Computed values

Ru4Al3B2 [P4/mmm], (210) surface, ending in Al over Ru and, on the other side, ending in Ru over Al by r²SCAN -> average surface formation energy 2.59 J/m², tensile surface stress averaged over both faces and all in-plane directions 2.0 N/m
Zn3Yb2Ge3(010) surface [C2/m], outermost layer Zn3Yb2Ge3, subsurface Zn3Yb2Ge3 by r²SCAN -> surface relaxation Δz of the outer Yb atoms (relative to the slab center, outward positive) -0.08 Å